DFT results

Formula, Symmetry, Case, observed, Theory, Remark, Result
BaSb2B2O7, R32, "arsenic replacing antimony (AsSb), 1 out of 8", -, HSE06, -, calculated largest energy gap near the Fermi level 3.760 eV; calculated gap between the highest occupied and lowest unoccupied levels 3.760 eV
tetragonal magnesium fluoride, -, "sulfur replacing fluorine (SF), doped at 1 in 16, biaxially strained by -1% in the (001) plane", undoped MgF2 (P42/mnm): band gap 12.0 eV, HSE06@PBE, -, calculated largest energy gap near the Fermi level 3.545 eV; calculated gap between the highest occupied and lowest unoccupied levels 2.471 eV; total spin magnetic moment of the cell 1 Bohr magnetons; maximum local spin moment 0.453 Bohr magnetons
ordered BeSiP1.5As0.5, C2, -, -, HSE06, -, calculated largest energy gap near the Fermi level 1.649 eV; calculated gap between the highest occupied and lowest unoccupied levels 1.649 eV
TlSnGaF6, P3, "lead replacing tin (PbSn), 1 out of 6", -, DD-PBE0, -, calculated largest energy gap near the Fermi level 7.022 eV; calculated gap between the highest occupied and lowest unoccupied levels 7.022 eV
Ag2HgBr2I2, P2, -, -, LDA, -, calculated largest energy gap near the Fermi level 0.861 eV; calculated gap between the highest occupied and lowest unoccupied levels 0.861 eV
SrCuTaS4, P2_1/m, "neutral sulfur vacancy defect (VS) (site 2 of 3), supercell of 28 atoms", -, MS0, -, calculated largest energy gap near the Fermi level 1.898 eV; calculated gap between the highest occupied and lowest unoccupied levels 1.898 eV
Rb2ReFCl5, I4mm, -, -, HSE06, -, calculated largest energy gap near the Fermi level 2.812 eV; calculated gap between the highest occupied and lowest unoccupied levels 2.812 eV; maximum local spin moment 1.661 Bohr magnetons
MgMnBi2S4Br2, C2/m, -, -, HSE06, not the ground state, calculated largest energy gap near the Fermi level 2.348 eV; calculated gap between the highest occupied and lowest unoccupied levels 2.348 eV; maximum local spin moment 4.550 Bohr magnetons